crystal, symmetry, functional, remark, formation energy [eV per atom], lab value
shandite Sn₂Co₃S₂, -, PET-OMat-S (machine-learned potential), -, -0.36, -
ZrO₂, P4₂/nmc, LAK, doubtful: it includes the strain energy of another functional's geometry, -3.78, "ZrO2 (baddeleyite, P21/c): formation enthalpy -1101 kJ/mol (298.15 K)"
RhTe2, Pnnm, DFT-PBEsol, doubtful, -0.36, -
ReMoS₄, Cm, SevenNet-l3i5 (machine-learned potential), doubtful: it includes the strain energy of another functional's geometry, -0.62, -
W₃Ta₂Ti, P2/m, DFT-PBE, -, -0.04, -
ZnSiO₃, C2/m, rVV10, doubtful: it includes the strain energy of another functional's geometry, -2.19, ZnSiO3 (phase not stated): formation enthalpy -294.6 kcal/mol (298 K)
Hg₂Cs₂Sb₂SeS₅, Cm, DFT (LDA), -, -0.60, -
Hg₃S₂Se, Cm, r2SCAN+SOC, doubtful: it includes the strain energy of another functional's geometry, -0.26, -
AlInAsP, Cm, PET-OMAD-S (machine-learned potential), -, -0.33, -
Ga₂AlInSc₄N₈, P2/m, DFT-PBEsol, -, -1.12, -
ordered Ga₀.₈Al₀.₂Sb, Imm2, DFT-PBE, -, -0.17, -
AlGaMnCr₃, P4mm, PET-OMat-S (machine-learned potential), -, -0.11, -